First-principles data

r2SCAN+rVV10 gives the band of the C-C stretch of CH3 bonded to C (mixed with the N-C stretch of CH2 bonded to C and N; the lower in wavenumber of 2 such; one mode per cell) at the reacting site after the step O-H* + Hf(NEtMe)4 → O-Hf(NEtMe)3* + HNEtMe on low-cristobalite SiO2(101) (single-silanol coverage: 4.9 nm⁻²) (1.6 nm² supercell) (remark: such values missed their lab check in r2SCAN+rVV10; the product may have lower forms) an ω_harm of 889 cm^-1 and a harmonic frequency ω of the deuterated analog (D for H) of 736 cm^-1.